Formula	Space group	Method	Difference between the lowest direct and fundamental band gaps (E_dir − Eg) in DD-r2SCANH [eV]
As1 In3 Se3	Cm	DD-r2SCANH with spin-orbit coupling	0.04
Ba2 F2 Ge1 S3	Pnma	DD-r2SCANH with spin-orbit coupling	0.27
KNO3 (nitrate of potash)	R3m	DD-r2SCANH	0.00
O3 Sb1 Tl1	P-31c	DD-r2SCANH with spin-orbit coupling	0.05
elpasolite Cs2NaLaF6	-	DD-r2SCANH with spin-orbit coupling	0.23
Ag5 Cl2 P1 Se4	Amm2	DD-r2SCANH with spin-orbit coupling	0.19
O10 Rb1 Sr2 Ta3	P4/mmm	DD-r2SCANH with spin-orbit coupling	0.33
Rh2O3 (dirhodium trioxide)	Pbca	DD-r2SCANH with spin-orbit coupling	0.01
PbI2 (lead diiodide)	Fm-3m	DD-r2SCANH with spin-orbit coupling	0.84
CaTiO3	P4/mbm	DD-r2SCANH	0.22
KCl3 (potassium trichloride)	Pbca	DD-r2SCANH	0.07
cubic strontium metagermanate	-	DD-r2SCANH with spin-orbit coupling	0.69
Na1 O8 Pa3	C2/m	DD-r2SCANH with spin-orbit coupling	0.10
perovskite magnesium metagermanate	-	DD-r2SCANH with spin-orbit coupling	0.00
chalcopyrite CGSe	-	DD-r2SCANH with spin-orbit coupling	0.00
CsSrPSe2S2	Pnma	DD-r2SCANH with spin-orbit coupling	0.06
Hf3GeO8	P1	DD-r2SCANH with spin-orbit coupling	0.04
NaSnBr3	P63	DD-r2SCANH with spin-orbit coupling	0.53
Li3SbS4	Pmn21	DD-r2SCANH with spin-orbit coupling	0.08
YbCl2 (ytterbium dichloride)	Fm-3m	DD-r2SCANH with spin-orbit coupling	0.00
Al2 O7 Sb2 Tl2	P-3m1	DD-r2SCANH with spin-orbit coupling	0.15
KLaSn2O6	Pmn21	DD-r2SCANH with spin-orbit coupling	0.04
CaWO4 (calcium wolframate)	I4_1/a	DD-r2SCANH with spin-orbit coupling	0.00
Sr2AlSbO6	Fm-3m	DD-r2SCANH with spin-orbit coupling	0.00